Simulation summary

LiZrRuH6 (F-43m) was studied in DFT (r2SCAN), where its total magnetic moment per atom equals 0.06 μB/atom. Within DFT (r2SCAN), KClO3 (Pnma) is found to have a total magnetic moment per atom of 0.00 μB/atom. Hf2S (P63/mmc) was studied in DFT (r2SCAN), where its total magnetic moment per atom equals 0.00 μB/atom. Pr3NbSb5 (P63/mcm) was studied in r²SCAN+rVV10 (remark: 4f moments left out), where its total magnetic moment per atom equals 0.00 μB/atom. Within DFT (r2SCAN), Li2Mg2HfSe5 (C2/m) is found to have a total magnetic moment per atom of 0.00 μB/atom. NaScGeO4 (Pnma) was studied in DFT (r2SCAN), where its total magnetic moment per atom equals 0.00 μB/atom. PrTmCo2O6 (R3) was studied in DFT (r2SCAN) (remark: 4f moments left out), where its total magnetic moment per atom equals 0.00 μB/atom. Within DFT (r2SCAN), AuZnGe (F-43m) is found to have a total magnetic moment per atom of 0.00 μB/atom. CaCuH (Cmcm) was studied in DFT (r2SCAN), where its total magnetic moment per atom equals 0.00 μB/atom. PbO (P21/c) was studied in r²SCAN+rVV10, where its total magnetic moment per atom equals 0.00 μB/atom. Within r²SCAN+rVV10, KAlP2O7 (P21/c) is found to have a total magnetic moment per atom of 0.00 μB/atom. ScAuGe (P63mc) was studied in DFT (r2SCAN), where its total magnetic moment per atom equals 0.00 μB/atom.